Computed values

Calculations on the dissociation of adsorbed Al(CH3)2Cl into adsorbed Al(CH3)2 and Cl on the C-covered, Al-terminated Al3Ta(110) surface (8.6 C nm⁻²) (simulation cell of 1.4 nm² in the surface plane) with harmonic transition-state theory on RPBE//rev-vdW-DF2 (remark: the surface itself rearranges; the layer rearranges into a higher form than its reference, and a lower one may exist; the layer rearranges into a lower form than its reference; the layer has a lower arrangement that the search missed; may include a further rebuilding of the surface; further bonds break past the saddle) yield a log₁₀(k_−1/s⁻¹), reverse step, per site with θ = 1 for each reacting adsorbate, T = 300 °C of 5.1.